Compound	Symmetry	System	Method	Remark	Average DOS within approximately ±0.4 eV of the Fermi level [states/eV per atom]
tetragonal Pt₉Ti₂Ge	P4/mmm	neutral Pt-site vacancy (site 1 of 4), 24-atom supercell	rev-vdW-DF2	doubtful: the average over energy may be far from the value at the Fermi level itself, and can even change the other way	0.544
hexagonal PbPdYb	P6̄2m	Au on the Pd site (next to 3 Pb and 6 Yb), doped with 16.7% gold	HSE06	doubtful	0.416
triclinic WTa	P1̄	-	r2SCAN	-	0.696
tetragonal In₃La₅	I4/mcm	-	PBEsol	-	1.189
SrCaRh2Ge2	P4mm	Ta substituting for Ca, 1 in 4	HSE06	-	0.374
orthorhombic GaPt₃Ba₂	Pmm2	Si on the Ga site, site fraction 1/4	LDA	-	0.500
LaCu2Sb2S2O4	I4/mmm	-	HSEsol	-	0.223
trigonal MoTa₂Si₂C₅	P3m1	B on the Si site (site 1 of 2), site fraction 1/8	r2SCAN+SOC	-	0.405